{"compound": "BaIrAs", "space_group": "P213, no. 198", "method": "r2SCAN+rVV10", "crystallographic density D_x [g/cm3]": 9.06, "formation energy ΔE_cp relative to the most competing phases [meV atom⁻¹]": -25, "cohesive energy [eV per atom]": 5.19, "total DOS at the Fermi energy [per eV per atom]": 0.26}
{"compound": "Ge2SiO6", "space_group": "Ibam, no. 72", "method": "r2SCAN", "crystallographic density D_x [g/cm3]": 3.30, "cohesive energy [eV per atom]": 5.42}
{"compound": "Gd2MgPtO6", "space_group": "P21/c, no. 14", "method": "r2SCAN", "crystallographic density D_x [g/cm3]": 8.89, "formation energy ΔE_cp relative to the most competing phases [meV atom⁻¹]": -1, "cohesive energy [eV per atom]": 5.97}
{"compound": "Cu2BeSnS4", "space_group": "I-42m", "method": "r2SCAN", "crystallographic density D_x [g/cm3]": 4.34, "formation energy ΔE_cp relative to the most competing phases [meV atom⁻¹]": 26, "cohesive energy [eV per atom]": 3.93}